Calculated properties

compound & symmetry & theory & result \\
\hline
LuYPtAg & No. 216 & DFT-r2SCAN & α_sol (flat surface) 36 %; Q_LSP (−ε′/ε″) at 633 nm 1.55; R(633 nm) 67 %; luminous transmittance in daylight (10 nm film) 64 % \\
SrPdIn & No. 62 & DFT-r2SCAN & α_sol (flat surface) 40 %; Q_LSP (−ε′/ε″) at 633 nm 0.27; R(633 nm) 52 %; luminous transmittance in daylight (10 nm film) 32 % \\
YSbTe & No. 129 & r2SCAN+rVV10 & α_sol (flat surface) 51 %; Q_LSP (−ε′/ε″) at 633 nm 0.00; R(633 nm) 37 % \\
SrPd2Al2 & No. 139 & DFT-r2SCAN & α_sol (flat surface) 25 %; Q_LSP (−ε′/ε″) at 633 nm 1.78; R(633 nm) 78 %; luminous transmittance in daylight (10 nm film) 50 %; variation of reflectance R with polarisation at 633 nm 0 points \\